Calculated properties

crystal  symmetry  system  method  remark  result
rhombohedral Sc4IrCo2  No. 166  Zn substitutional on Co, 1 out of 8  vdW-DF2  -  energy of substitution 0.10 eV
cubic Pd2P(110)  No. 225  slab thickness = 10.0 Å  DFT-r2SCAN  -  surface energy per unit area 0.90 J m⁻²
orthorhombic CdZn2STe2  No. 44  -  DFT-HSE06  -  average volume per atom 27.7 A^3/atom
tetragonal ordered W0.5Mo0.5Pd2  No. 123  Nb substitutional on W, 1 out of 9  DFT-r2SCAN  -  DOS within ~0.4 eV of EF 0.716 states/eV per atom
orthorhombic HfPt3Pd4(100)  No. 71  slab thickness = 9.8 Å  r2SCAN+SOC  doubtful: it includes the strain energy of another functional's geometry  surface energy per unit area 2.03 J m⁻²
Heusler TiPd2Sn(110)  No. 225  slab thickness = 9.0 Å  DFT-r2SCAN  -  ⟨dNN⟩ 2.689 angstrom; slab thickness d between the centres of the outermost atoms 7.236 angstrom; minimum distance between any two atoms 2.645 angstrom
trigonal BaScIrO6  No. 149  neutral interstitial H atom, 27-atom cell, chemical potentials of the pure elements  MACE-MPA-0 (machine-learned potential)  -  defect formation enthalpy ΔHf -1.64 eV
monoclinic Y4Al4O11  No. 6  neutral interstitial Al, 38-atom supercell  r2SCAN+D3(BJ)  -  total spin magnetic moment of the cell 1 μB; maximum local spin moment 0.070 μB
rhombohedral ordered Cd0.8Zn0.2Se0.2Te0.8(11-20)  No. 160  slab thickness = 8.9 Å  vdW-DF3-opt2  -  electron affinity 4.23 eV
orthorhombic Cs2AgVS4(010)  No. 70  slab thickness = 10.5 Å  DFT-PBEsol  -  E_vac − E_VBM 4.51 eV
orthorhombic MgCd2S2Se(100)  No. 44  slab thickness = 8.3 Å  DFT-HSE06  -  surface energy per unit area 0.43 J m⁻²
Bi2S2Te  R-3m  sheet, 3 layers  optB86b-vdW  -  E_vac − E_VBM 6.32 eV